According to PBEsol, ZnSnN$_2$ [P$\bar{6}$m2, #187] (-1% [1$\bar{1}$00] uniaxial strain) has an a of 3.608 Å, a cell length c of 4.494 Å, a ρ of 6.897 g/cm3, a mean nearest-neighbour distance of 2.089 Å, a smallest first-neighbour distance of zinc of 2.089 Å and a maximum distance from Zn to its first-shell neighbors of 2.247 Å.